| Crystal | Space group | Case | Functional | Remark | Result |
|---|---|---|---|---|---|
| Co₂RuSn | Fm3̄m | - | HSE12s | - | electronic DOS in a window of about ±0.2 eV centered on the Fermi energy 0.298 states/eV per atom; spin polarization P close to the Fermi level -19.31 %; maximum spin magnetic moment on a single atom 2.190 Bohr magnetons |
| Cs2HgF5 | P4/mmm | - | vdW-DF3-opt2 | - | electronic DOS in a window of about ±0.2 eV centered on the Fermi energy 0.745 states/eV per atom |
| CaScCu₂Ge₂ | P3̄m1 | - | optB86b-vdW | - | electronic DOS in a window of about ±0.2 eV centered on the Fermi energy 0.413 states/eV per atom |
| hcp Ru | P63/mmc | +2% uniaxial strain along [1-100] | HSE06 hybrid DFT | - | electronic DOS in a window of about ±0.2 eV centered on the Fermi energy 0.635 states/eV per atom; Fermi-surface average of vF 8.077 10⁵ m/s; energy relative to the unstrained structure 9.746 meV/atom; applied uniaxial stress (σ > 0 for tension) 11.38 GPa |
| InSn | P4/mmm | - | SCAN | - | electronic DOS in a window of about ±0.2 eV centered on the Fermi energy 0.550 states/eV per atom; orientationally averaged unscreened plasma frequency 9.608 eV; bare in-plane plasma frequency ωp,ab 10.01 eV; ωp ∥ c 8.759 eV; ρ0λ averaged over transport directions 7.599 10⁻¹⁶ Ω m²; in-plane ρ0 × λ (⊥ c) 7.159 10⁻¹⁶ Ω m² |
| Sc₄AsSe₃ | Cmmm | biaxially strained by +2% in the (001) plane | HSE06 hybrid DFT | - | electronic DOS in a window of about ±0.2 eV centered on the Fermi energy 0.402 states/eV per atom; energy relative to the unstrained structure 7.914 meV/atom; average in-plane stress (tensile positive) 3.109 GPa |
| WPt | Pmma | - | mBEEF | - | electronic DOS in a window of about ±0.2 eV centered on the Fermi energy 0.609 states/eV per atom; Fermi-surface average of vF 4.205 10⁵ m/s |
| LaPdMnGe2 | I-4m2 | +2% biaxial strain in the (110) plane, other dimensions held | GGA-PBEsol | - | electronic DOS in a window of about ±0.2 eV centered on the Fermi energy 0.500 states/eV per atom; spin polarization P close to the Fermi level -0.70 %; maximum spin magnetic moment on a single atom 3.470 Bohr magnetons; energy relative to the unstrained structure 10.71 meV/atom; average in-plane stress (tensile positive) 4.367 GPa |
| TaRuIrRh | Pmmm | - | HSE06 hybrid DFT | - | electronic DOS in a window of about ±0.2 eV centered on the Fermi energy 0.447 states/eV per atom; Fermi-surface average of vF 6.589 10⁵ m/s |
| AlZrIn₆ | P4/mmm | - | r2SCAN meta-GGA | - | electronic DOS in a window of about ±0.2 eV centered on the Fermi energy 0.367 states/eV per atom |
| hcp metallic silver | - | shear strain of +2.25% between the [0001] and [112̄0] directions | HSE12s | - | electronic DOS in a window of about ±0.2 eV centered on the Fermi energy 0.252 states/eV per atom; Fermi-surface average of vF 14.63 10⁵ m/s; energy relative to the unstrained structure 0.157 meV/atom; shear stress 0.345 GPa |
| Pt3Ni2 | C2/m | - | GGA-PBEsol | - | electronic DOS in a window of about ±0.2 eV centered on the Fermi energy 1.580 states/eV per atom; spin polarization P close to the Fermi level -35.49 %; maximum spin magnetic moment on a single atom 0.678 Bohr magnetons |
| FeGaPb | F4̄3m | - | GGA-PBEsol | not the ground state | electronic DOS in a window of about ±0.2 eV centered on the Fermi energy 1.172 states/eV per atom; Fermi-surface average of vF 2.994 10⁵ m/s; spin polarization P close to the Fermi level -68.73 %; arithmetic mean of the Voigt and Reuss shear moduli 27.36 GPa; Young's modulus (Voigt–Reuss–Hill average) 72.85 GPa; elastic constant C11 117.1 GPa |
| SrCaAg₂ | P4/mmm | - | GGA-PBEsol | - | electronic DOS in a window of about ±0.2 eV centered on the Fermi energy 0.744 states/eV per atom; arithmetic mean of the Voigt and Reuss shear moduli 17.05 GPa; Young's modulus (Voigt–Reuss–Hill average) 44.26 GPa; elastic constant C11 52.05 GPa; elastic constant C12 27.50 GPa; elastic constant C13 27.39 GPa |
| NiGa | Cmcm | using the NbGa cell parameters | HISS | - | electronic DOS in a window of about ±0.2 eV centered on the Fermi energy 0.284 states/eV per atom; Fermi-surface average of vF 8.533 10⁵ m/s |
| Sc4Au3In | R-3m | at 1.5 GPa | r2SCAN+SOC | - | electronic DOS in a window of about ±0.2 eV centered on the Fermi energy 0.651 states/eV per atom |